Simulation summary

rhombohedral Ca3 Mn1 O6 Zn1 in No. 167, substitutional copper on the zinc site, 1 of 4 replaced | r2SCAN+rVV10 (remark: not the ground state) | net spin moment of the cell: 13 μB | largest spin moment on one atom: 2.608 μB
orthorhombic O5 Ta2 in No. 59, substitutional manganese on the tantalum site, dopant: Mn, 12.5% | r2SCAN (remark: doubtful: the cell isn't fully relaxed) | net spin moment of the cell: 2 μB | largest spin moment on one atom: 2.406 μB
calcite-type FeBO₃, substitutional tin on the iron site, 1 of 8 replaced | AM05 (remark: doubtful: the moment doesn't fit the electron count, so bands are partly filled on this k-mesh) | net spin moment of the cell: 4.345 μB | largest spin moment on one atom: 3.797 μB
Cu2O in Pn-3m, Ru substituting for Cu, 1 in 16 | PBEsol (remark: doubtful: the moment doesn't fit the electron count, so bands are partly filled on this k-mesh) | net spin moment of the cell: 2.593 μB | largest spin moment on one atom: 1.105 μB
monoclinic Al1 Li5 S4 in No. 11, neutral aluminum-on-sulfur antisite defect (site 2 of 3), cell size N_atoms = 40 | r2SCAN+rVV10 | net spin moment of the cell: 1 μB | largest spin moment on one atom: 0.227 μB
rhombohedral Fe2 O3 in No. 167, substitutional phosphorus on the oxygen site, 1 of 24 replaced | SOGGA (remark: doubtful: the cells may be in different spin or electronic states, so their differences needn't come from the stated change) | net spin moment of the cell: 49.4 μB
triclinic Al1 Li1 Mo2 O8 in No. 2, substitutional tantalum on the molybdenum site (site 1 of 2), 1 of 8 replaced | SCAN+rVV10 | net spin moment of the cell: 1 μB | largest spin moment on one atom: 0.676 μB
ilmenite CdSnO₃ in No. 148, substitutional copper on the tin site, 1 of 8 replaced | PBEsol+SOC | net spin moment of the cell: 1 μB | largest spin moment on one atom: 0.412 μB | largest orbital moment on one atom, in size: 0.034 μB
xieite (FeCr₂O₄), neutral chromium-on-iron antisite defect, cell size N_atoms = 42 | OFR2 | net spin moment of the cell: 0.031 μB | largest spin moment on one atom: 3.502 μB
A-type Y₂O₃ in No. 164, substitutional niobium on the yttrium site, 1 of 18 replaced | PBEsol | net spin moment of the cell: 2 μB | largest spin moment on one atom: 1.038 μB
tetragonal Ag2 I4 Te1 in No. 87, substitutional arsenic on the tellurium site, 1 of 4 replaced | PBEsol | net spin moment of the cell: 0.999 μB | largest spin moment on one atom: 0.374 μB
tetragonal Al1 Ga6 N7 in No. 119, substitutional carbon on the nitrogen site (site 2 of 4), dopant: C, 7.14% | LDA (remark: doubtful) | net spin moment of the cell: 0.400 μB | largest spin moment on one atom: 0.211 μB
trigonal As8 Ga3 In5 in No. 156, neutral arsenic vacancy defect (next to 4 In), cell size N_atoms = 32 | vdW-DF2 (remark: doubtful) | net spin moment of the cell: 0.073 μB | largest spin moment on one atom: 0.005 μB
monoclinic Cd3 Hg1 Mg2 S6 in No. 8, substitutional arsenic on the sulfur site (next to 3 Cd and 1 Mg), 1 of 18 replaced | r2SCAN+rVV10 | net spin moment of the cell: 1 μB | largest spin moment on one atom: 0.335 μB
ilmenite NiTiO₃, substitutional vanadium on the nickel site, 1 of 8 replaced | BEEF-vdW (remark: doubtful: the moment doesn't fit the electron count, so bands are partly filled on this k-mesh) | net spin moment of the cell: 16.03 μB | largest spin moment on one atom: 2.063 μB
orthorhombic Mg3 O8 V2 in No. 64, substitutional cobalt on the magnesium site (site 1 of 2), 1 of 6 replaced | r2SCAN+rVV10 | net spin moment of the cell: 3 μB | largest spin moment on one atom: 2.585 μB